{"compound": "Al4Ge", "space_group": "R-3m, No. 166", "method": "MACE-MPA-0 (machine-learned potential)", "volume [Å³ per atom]": 25.2}
{"compound": "Cu3NbSe2S2", "space_group": "Cmm2, No. 35", "system": "under biaxial strain of +1% in the (001) plane, other dimensions fixed", "method": "DFT-LDA", "theoretical band gap [eV]": 1.39}